Calculated properties

crystal & space group & method & result \\
\hline
Ba$_{7}$Au$_{3}$ & P6$_{3}$mc & r2SCAN & electron population outside the atomic regions per formula unit 0.13 \\
Sr3ZrV2O9 & C2 & r2SCAN+U & shear modulus 98.2 GPa; elastic modulus (E) 246 GPa; lateral contraction ratio ν 0.25; crystallographic density D$_{x}$ 5.37 g cm⁻³; modulus of hydrostatic compression 164 GPa; A$_{U}$ 0.03 \\
Dy2NiSn6 & Cmmm & r2SCAN & ε$_{2}$^inter(3 eV) 18; ε$_{2}$^inter(5 eV) 7.8 \\
TbCu2In intermetallic & Fm-3m & r2SCAN & 5p orbital population per In atom (occupied states) 2.6; E$_{F}$-referenced center of mass of the occupied In 5p partial DOS -2.52 eV \\
Sc$_{2}$RhIrGa$_{4}$ & Amm2 & r2SCAN & ε$_{2}$^inter(0.5 eV) 51; ε$_{2}$^inter(0.75 eV) 36; ε$_{2}$^inter(1 eV) 28; ε$_{2}$^inter(1.25 eV) 22; ε$_{2}$^inter(1.5 eV) 18; ε$_{2}$^inter(2 eV) 15 \\
Sm$_{5}$Ru$_{2}$O$_{12}$ & C2/m & r2SCAN & net magnetisation without the 4f contribution 0.00 μB per formula unit \\
Rb$_{2}$TlPuCl$_{6}$ & P2$_{1}$/c & r2SCAN+rVV10 & energy above the hull (EAH) 46 meV per atom; E$_{coh}$ 3.73 eV per atom; crystallographic density D$_{x}$ 4.18 g cm⁻³; ΔE$_{f}$ with SOC -2.142 eV per atom \\
PdAu2Bi & P4/mmm & r2SCAN & formation energy -0.02 eV per atom \\